Calculated properties

m-zirconium(IV) oxide, O vacancy paired with a Ca dopant on a Zr site (V_O–Ca_Zr), charge +1, spin 1/2, on the O site with 3 Zr at a mean 2.09 Å, about C1 symmetry, nucleus: Zr with 7 O at 2.03 to 2.27 Å, 2.15 Å from the atom with the most spin
functional: HSE
remark: this charge is never the stable one; the isotropic part is numerically unsure by about 3 MHz; the isotropic part lacks core polarization
zirconium-91 principal hyperfine coupling (smallest in magnitude): 9.64 MHz
zirconium-91 principal hyperfine coupling (intermediate in magnitude): 10.2 MHz
A(⁹¹Zr) principal value (largest in magnitude): 11.1 MHz